First-principles data

| Crystal | System | Functional | Remark | ⁶⁹Ga quadrupolar coupling constant CQ [MHz] | Atomic spin population (Voronoi partitioning) [electrons] |
|---|---|---|---|---|---|
| GaN | vacancy-silicon pair (V_Ga–Si_Ga), charge 0, spin 1, about C1 symmetry, nucleus: Ga with 4 N at 1.91 to 1.99 Å, 5.15 Å from the atom with the most spin | DD-PBE0 on HSE06 geometries | the ground state is unsure | -14.9 | -0.005 |